Calculated properties

Interstitial rhodium (Rh_i) in wurtzite gallium mononitride (charge 0, spin 1/2, about C1 symmetry, nucleus: Ga with 3 N at 1.87 to 2.23 Å and 1 Rh at 2.21 Å, 2.21 Å from the atom with the most spin) was studied in HSE06 hybrid DFT (remark: the isotropic part lacks core polarization), where its ⁶⁹Ga principal hyperfine coupling constant (smallest in magnitude) equals 52.8 MHz, its ⁶⁹Ga A-tensor eigenvalue of intermediate magnitude equals 57.2 MHz and its ⁶⁹Ga principal hyperfine coupling constant (largest in magnitude) equals 68.7 MHz.

A vanadium-on-gallium substitution in beta-gallium sesquioxide in C2/m (charge +1, spin 1/2, on the Ga site with 6 O at a mean 2.00 Å, about Cs symmetry, nucleus: Ga with 4 O at 1.82 to 1.87 Å, 3.32 Å from the atom with the most spin, mean of 2 alike) was studied in HSE06 hybrid DFT (remark: the isotropic part lacks core polarization), where its ⁶⁹Ga principal hyperfine coupling constant (smallest in magnitude) equals 42.5 MHz, its ⁶⁹Ga A-tensor eigenvalue of intermediate magnitude equals 42.9 MHz and its ⁶⁹Ga principal hyperfine coupling constant (largest in magnitude) equals 49.3 MHz.